Q: What does HSE06 give for Mg4GeBiI in P-3m1?
A: The calculated lowest direct bandgap is 1.54 eV.

Task: estimate the r2SCAN+rVV10 result for Bi2TeS2(01-18) in R3m.
Answer: specific surface energy 0.41 J/m2

Q: What does r2SCAN give for Gd5Sc3O12 in R-3?
A: The shear elastic modulus is 64 GPa and the modulus of elasticity is 168 GPa.

Q: What does r2SCAN give for the (100) surface of LaSCl in P4/nmm?
A: The specific surface energy is 0.49 J/m2.